| compound | system | functional | shortest bond from adsorbate C to surface Rh [Å] | shortest bond from adsorbate O to surface Rh [Å] | C-H bond length within the adsorbate [Å] | C-O bond length within the adsorbate [Å] | O-H bond length within the adsorbate [Å] |
|---|---|---|---|---|---|---|---|
| CH₂OH adsorbed on CO-precovered Rh(111) with 6.0 CO per nm² | cell cross-section 1.01 nm^2 | rev-vdW-DF2 | 2.09 | 2.20 | 1.10 | 1.45 | 0.99 |